First-principles data

hcp cobalt metal (P6$_3$/mmc, #194), vacancy-mediated vanadium diffusion on the cobalt sublattice, path: the lowest for long-range travel
functional: RPBE
diffusion energy barrier: 0.88 eV